[r²SCAN, with the LDA for the positron] TiTaMo4 (Cmmm, no. 65): perfect-crystal positron annihilation lifetime = 110 ps
[r²SCAN, with the LDA for the positron] V2SiO4 (Fd-3m, no. 227): perfect-crystal positron annihilation lifetime = 131 ps